We ran r2SCAN+rVV10 on Sr2RuSnO6 in C2/m (remark: doubtful: it includes the strain energy of another functional's geometry) and found that its formation energy is -2.3 eV/atom. We ran DFT (r2SCAN) on La$_{2}$Si$_{3}$N$_{4}$O$_{3}$ in No. 113 and found that its formation energy is -2.3 eV/atom.